the study of adsorption in HSE06+D4 (starting from r2SCAN's structures) run on SrMo₂O₁₂As₂ (P2₁/c), (010) facet finished: E_ads of OH (HSE06+D4) = 1.97 eV
the study of adsorption in HSE06+D4 (starting from r2SCAN's structures) run on Ruddlesden-Popper Fe₂Sr₃O₆ (I4/mmm), (001) facet finished: E_ads of OH (HSE06+D4) = 1.57 eV
the study of adsorption in HSE06+D4 (starting from r2SCAN's structures) run on raspite (PbWO4) (P21/c), (001) surface finished: E_ads of OH (HSE06+D4) = 2.39 eV
the study of adsorption in HSE06+D4 (starting from r2SCAN's structures) run on GaFe₂LaCa₂O₈ (Pmc2₁), (010) facet, slab: large finished: E_ads of OH (HSE06+D4) = 0.08 eV
the study of adsorption in HSE06+D4 (starting from r2SCAN's structures) run on nickel(II) oxide (Fm3̄m), (210) facet, slab: large finished: E_ads of OH (HSE06+D4) = 0.33 eV
the study of adsorption in HSE06+D4 (starting from r2SCAN's structures) run on SrBiO3 (P21/c), (111) surface (remark: at this coverage) finished: E_ads of OH (HSE06+D4) = 0.97 eV
the study of adsorption in HSE06+D4 (starting from r2SCAN's structures) run on VMg₂O₃ (P3̄m1), (101̄2) facet finished: E_ads of OH (HSE06+D4) = -1.11 eV
the study of adsorption in HSE06+D4 (starting from r2SCAN's structures) run on ZnSiO3 (Pbca), (001) surface finished: E_ads of OH (HSE06+D4) = 2.24 eV
the study of adsorption in HSE06+D4 (starting from r2SCAN's structures) run on Ni₉ZnO₁₀ (P1̄), (001) facet finished: E_ads of OH (HSE06+D4) = -0.563 eV